DFT results

Compound; Space group; Theory; Cell volume per atom [Å3/atom]
LaV6Sn6; P6/mmm; SevenNet-l3i5 (machine-learned potential); 19.1